Simulation summary

## first-order saddle point on the gas-phase protolysis pathway from RuCl2(CO)3 + N2H4 to Ru(NH2NH)Cl(CO)3 + HCl, spin multiplicity 1, reaction step 1/2
ωB97X-D3(BJ) results
Ru-Cl distance (bond that the reaction breaks): 3.03 Å
Ru-Cl Mayer bond order (bond that the reaction breaks): 0.26
H-N distance (bond that the reaction breaks): 1.02 Å
H-N Mayer bond order (bond that the reaction breaks): 0.93
Ru-N distance (bond that the reaction forms): 2.10 Å
Ru-N Mayer bond order (bond that the reaction forms): 0.62